Compound; Space group; Case; Functional; Remark; CBM depth below vacuum [eV]; expt.
(11-20) ordered Hg0.4Zn0.6S surface; R3m; slab thickness = 7.8 Å; PBEsol; -; 4.42; -
(100) ordered In0.8Al0.2P surface; Imm2; slab thickness = 4.1 Å; PBE; -; 3.63; -
BiSbTe3; P2/m; 2D sheet, 2 layers thick; PBEsol+D3; -; 4.36; -
(100) BaZnPF surface; P4/nmm; slab thickness = 6.3 Å; r2SCAN; -; 2.80; -
AlSb (aluminum antimonide); F-43m; (110)-oriented surface, slab thickness = 11.0 Å; MS2; -; 4.30; electron affinity 3.65 eV (single crystal, (110) face, photoelectric threshold minus gap)
Na2CuInP2; -; (001)-oriented slab, t ≈ 7 Å, outermost Na atoms replaced with Li; LDA; -; 2.83; -
In4TeSeS2; Cm; sheet, 2 layers; LDA; doubtful; 5.11; -
BiSbSeTe2; -; 2D sheet; PBEsol; doubtful; 4.64; -